First-principles data

cubic BAs (F-43m), interstitial H, in the lowest form on its migration path / HSE06 hybrid DFT (remark: not checked against measurements) / trace of the relaxation volume tensor for q = +1, E_F at the VBM 7.6 Å³ / relaxation volume ΔV_rel of the +1 charge state, Fermi energy at the conduction band edge 6.5 Å³
fcc-Al(111)/rs-TiN(111)/fcc-Al(111) with an N-terminated, 7-atomic-layer TiN film, aligned leads, parallel close-packed directions, layers given bottom to top and strained no more than 3.7% / PBEsol + Landauer transport (remark: the same calculation in r2SCAN missed its lab check on sharp joins of pure metals; an idealized interface) / RA 2.38 fΩ m² / mean probability of electron backscattering at the interface 77.0 % / Landauer conductance per unit area 0.3242 ×10¹⁵ S/m²
amorphous HfO2 surface with an OH density of 6.7 nm⁻², reaction O-H* + Hf(MeCp)2Me(OMe) → O-Hf(MeCp)2(OMe)* + CH4 (Hf(MeCp)2Me(OMe) = methoxo(methyl)bis(methylcyclopentadienyl)hafnium) at a full inhibitor layer of bis(dimethylamino)dimethylsilane (bound by SiMe2(NMe2)2 + H* → SiC4H12N* + C2H7N; 1.7 per nm²), less one molecule per cell,, lateral cell area 1.19 nm², under 10 Pa of gas / transition-state theory on optB88-vdW//r²SCAN+rVV10 (remark: not checked against measurements; a spectator ligand has slipped on or left its metal; one patch of a glass that a learned potential made; with estimated vibrations) / common logarithm of the net per-site reaction rate in s⁻¹ at 150 °C, competition from other reactions ignored -9.5 / common logarithm of the net per-site reaction rate in s⁻¹ at 250 °C, competition from other reactions ignored -5.8 / common logarithm of the net per-site reaction rate in s⁻¹ at 350 °C, competition from other reactions ignored -5.0
amorphous Ga-Zn oxide (Ga:Zn = 1:1), O atom (bonded to 1 Ga and 3 Zn; 2.90 Å from the defect) at an O vacancy holding one H (charge +1; as H on metal; the missing O was bonded to 2 Ga and 2 Zn; nearest metals Ga at 1.8 Å, Zn at 2.0 Å, Ga at 2.5 Å, Zn at 2.7 Å and Zn at 2.9 Å) / r2SCAN meta-GGA (remark: such values missed their lab check; a learned potential made the glass) / oxygen-17 quadrupolar coupling C_Q -2.22 MHz / EFG asymmetry parameter η 0.37
*CH2CHCHCH → *CH2CHCCH + *H over Ru(10-15) / rev-vdW-DF2 (remark: not checked against measurements) / surface reaction energy ΔE, each adsorbate in its own cell -0.44 eV
gaseous hfac, name: the neutral radical of the hexafluoroacetylacetonato ligand / binary-encounter-Bethe (BEB) theory on Hartree-Fock orbitals with an ωB97M-V threshold (remark: not checked against measurements) / 12 eV total electron ionisation (EI) cross-section 0.0513 Å² / 15 eV total electron ionisation (EI) cross-section 0.334 Å² / 20 eV total electron ionisation (EI) cross-section 1.42 Å² / 30 eV total electron ionisation (EI) cross-section 5.57 Å² / 50 eV total electron ionisation (EI) cross-section 10.9 Å² / 70 eV total electron ionisation (EI) cross-section 13.3 Å²
hydroxylated α-Al2O3 (0001) facet with bridge-bonded OH at a surface concentration of 15.3/nm², Cl atom (in Cl3Hf; bonded to Hf; accepting an H bond from O; Cl-Hf 2.40 Å; one of 2 alike) of the adsorbed product of the step O-H* + HfCl4 → O-HfCl3* + HCl, adsorbed at an areal density of 0.73/nm² / HSE06 ΔSCF on r²SCAN+rVV10 geometries (remark: not checked against measurements; the product may have lower forms) / ΔBE(Cl 2p3/2) vs. Cl bonded to Hf in HfCl4(g) -3.29 eV
gas-phase dissociative ionization e⁻ + Mn(EtCp) → Mn⁺ + EtCp + 2 e⁻ / B2GP-PLYP-D3(BJ)//ωB97X-D3(BJ) (remark: not checked against measurements) / E_th (thermochemical, 0 K) 9.64 eV
amorphous InGaZnO4, Zn atom (bonded to 4 O; 2.88 Å from the defect) at interstitial H (charge -1; as H on metal; nearest metals Ga at 1.6 Å, Zn at 1.8 Å, Zn at 2.9 Å, Zn at 3.2 Å and Zn at 3.3 Å) / HSE06 on r²SCAN geometries (remark: such values missed their lab check; a learned potential made the glass; the structure isn't a minimum in HSE06; usually not the lowest form at this charge) / ⁶⁷Zn quadrupolar coupling constant C_Q -34.2 MHz
Ta/Mo(110), single adatom at a close-packed step / RPBE / energy change on moving from the terrace to the foot of the step -0.791 eV
gas-phase Si(NCO)2 fragmentation yielding Si(NCO) and NCO / B2GP-PLYP-D3(BJ)//ωB97X-D3(BJ) (remark: not checked against measurements) / BDE(0 K) 4.83 eV
monoclinic zirconia, F–H complex (F_{i}–H_{i}), most stable geometry for each charge state / HSE06 hybrid DFT (remark: the pair may not be bound; not checked against measurements) / ΔE_form at ε_vol = -1.5% (hydrostatic), q = -2, E_F at VBM 101 meV / ΔE_form at ε_vol = +1.5% (hydrostatic), q = -2, E_F at VBM -56 meV / E_form(ε_biax = +2%) − E_form(ε_biax = 0), (001) plane, q = -2, E_F = E_V -222 meV / formation energy change ΔE_form at the VBM for defect charge -2 (uniaxial stress ∥ [100], -1% strain) 63 meV / formation energy change ΔE_form at the VBM for defect charge -2 (uniaxial stress ∥ [100], +1% strain) -63 meV
aqueous-phase complex formation equilibrium [Co(H2O)6]³⁺ + NO3⁻ ⇄ [Co(NO3)(H2O)5]²⁺ + H2O, ligand, in any protonation state: nitrate / ωB97M-V/SMD//B3LYP-D4 with 12 explicit outer waters (remark: this method missed its lab check; the method's mean absolute error on like measurements is 1.8 log units) / log10 of the complex formation constant at 25 °C 1.3 / standard reaction free energy ΔG° at 25 °C -7.2 kJ mol⁻¹
pristine aluminum (111) substrate, surface Al atom (bonded to 9 Al, and to In of the adsorbate; 0.1 Å above the adsorbate-free surface's top heavy atom; one of 2 alike) beside reacted InMe3 (split into C2H6In (on Al) and CH3 (on Al)), adsorbed at an areal density of 0.91/nm² / PBEsol ΔSCF on r²SCAN+rVV10 geometries (remark: its lab check passed, but had no case like this; other products may be lower) / Al 2p3/2 core-level binding energy (CLBE, Fermi-level reference, aligned to one measured peak) 72.58 eV / Al 2p3/2 chemical shift referenced to the substrate's own Al 2p3/2 line -0.06 eV
gas-phase dissociation RuMe3⁻ → RuMe2 + CH3⁻ / ωB97M-V//ωB97X-D3(BJ) (remark: not checked against measurements) / 0 K dissociation energy 3.23 eV
gas-phase abstraction Ni(acac)2 + CH3 → Ni(CH3C(O)CHC(CH2)O)(acac) + CH4, acac: acetylacetonate / ωB97M-V//ωB97X-D3(BJ) (remark: this method missed its lab check on activation energies; a ground state's spin is unsure) / quartet-path enthalpy barrier at 298 K measured from the separated reactants 39.4 kJ mol⁻¹
Si0.5Ge0.5(100)-(2×1), with one H on each dimer atom, etch step (*Ge)(*GeH)(*Si)SiH + HF(g) + H2O(g) → (*Ge)(*GeH)(*Si)SiF + H2(g) + H2O(g) (HF replacing H, with H2O as the proton's relay), Si site with initial d(Si–H) = 1.49 Å, d(Si–Si) = 2.36 Å, d(Si–Ge) = 2.40, 2.45 Å, 1.22 nm² supercell / ωB97M-V//r²SCAN+rVV10 (remark: r2SCAN+rVV10 missed its lab check on barriers; one random arrangement of the alloy) / activation energy from the adsorbed state 1.30 eV / energy of the TS referenced to the separated reactants 0.57 eV / reverse activation barrier relative to the adsorbed products 1.95 eV / overall activation energy with desorption included, taken as the largest climb from any state to a later one 1.30 eV
Cu3Au-type Zr3In, at the r2SCAN equilibrium geometry / DFT (PBEsol) / specific Sharvin conductance, (001) plane 0.498 ×10¹⁵ S/m² / specific Sharvin conductance, (110) plane 0.506 ×10¹⁵ S/m² / specific Sharvin conductance, (111) plane 0.487 ×10¹⁵ S/m²
tetragonal LaPd2Al2 (P4/nmm), at the r2SCAN equilibrium geometry / r²SCAN + spin-orbit coupling / specific Sharvin conductance, (001) plane 0.274 ×10¹⁵ S/m² / specific Sharvin conductance, (100) plane 0.683 ×10¹⁵ S/m² / specific Sharvin conductance, (110) plane 0.664 ×10¹⁵ S/m² / specific Sharvin conductance, (101) plane 0.641 ×10¹⁵ S/m² / specific Sharvin conductance, (111) plane 0.641 ×10¹⁵ S/m²
gaseous SiMe3(NCO)⁺, doublet, cation of: (isocyanato)trimethylsilane / ωB97X-D3(BJ) / Hirshfeld atomic charge of Si 0.57 e / lowest Hirshfeld charge on a single methyl ligand 0.07 e / most positive Hirshfeld ligand charge q(CH3) 0.32 e / Hirshfeld charge on the isocyanato ligand -0.03 e / Hirshfeld spin population on the Si atom 0.14 / minimum Hirshfeld spin population of an individual coordinated methyl group 0.05
amorphous In-Ga oxide (In:Ga = 1:5), O atom (bonded to 2 In and 2 Ga; 2.69 Å from the defect) at an O vacancy (charge 0; the missing O was bonded to 1 In and 3 Ga; nearest metals Ga at 1.3 Å, In at 2.2 Å, Ga at 2.4 Å, Ga at 3.0 Å and In at 3.5 Å) / r2SCAN meta-GGA (remark: such values missed their lab check; a learned potential made the glass) / oxygen-17 quadrupolar coupling C_Q -3.58 MHz / EFG asymmetry parameter η 0.49
Hf-substituted perovskite SrTiO3 (1 Hf on Ti sites per 4 formula units), (001)-oriented film fully strained on SrVO3, P4 symmetry, pseudocubic axes a ≤ b / DFT-LDA (remark: the same calculation in PBEsol on the r2SCAN+rVV10 structure missed its lab check; for one orientation of the dopants) / high-frequency dielectric constant along a 5.72 / b-axis optical permittivity 5.72 / high-frequency relative permittivity parallel to the c axis 5.37
HI adsorbed on Si(100)-(2×1) with one OH and one H per dimer, all OH on the same side of the row, adsorbed as the whole molecule, 0.85 per square nanometre / ωB97M-V//r²SCAN+rVV10 (remark: not checked against measurements; at best metastable, as a reacted form is lower in r2SCAN+rVV10) / adsorption energy E_ads (negative = exothermic) -0.32 eV
the gas-phase dissociative ionization e⁻ + RhMeF2 → RhF2⁺ + CH3 + 2 e⁻ / ωB97M-V//ωB97X-D3(BJ) (remark: not checked against measurements) / E_th (thermochemical, 0 K) 12.51 eV